DFT results

interstitial H near the interface of amorphous Al2O3 on β-Ga2O3(-201), 0.0 Å into the β-Ga2O3 from interface 2, bonded to 1 O at charge +1, bonded to 1 Ga at charge -1 / TASK (remark: one site in one model; a metastable level in HSE06; the H stays a proton, with its electrons on the stack's own atoms; its depth differs with its charge; the same calculation in HSE06 missed its lab check) / transition level above valence band of β-Ga2O3 (0/-1): 1.88 eV